{"formula": "Ni₃Pt₄Sn", "sg": "No. 139", "case": "(100) face, 5.8 Å film", "xc": "SevenNet-0 (machine-learned potential)", "surface energy [J/m²]": 1.63}
{"formula": "Co₃FeGa₄", "sg": "No. 123", "case": "substitutional Sn on the Ga site (Sn_{Ga}) (next to 4 Co and 4 Fe), 1 in 16", "xc": "PET-OMat-S (machine-learned potential)", "substitution energy [eV]": 1.05}
{"formula": "Fe₃MnNi₅Pd", "sg": "No. 25", "xc": "LDA", "theoretical band gap [eV]": 0.00}
{"formula": "Br₃CsK₂", "sg": "No. 71", "case": "(010) face, 3.4 Å film", "xc": "PBEsol", "theoretical band gap [eV]": 4.31}